With r2SCAN+U, we obtain for CuFeAu2O6 (C2/c) a formation enthalpy of -0.6 eV atom⁻¹.

Calculations on trigonal K3AtBr2 (P-3m1) with r2SCAN+rVV10 yield a conduction-band effective mass parallel to the ab plane of 0.35 m₀ and an electron effective mass along c of 0.34 m₀.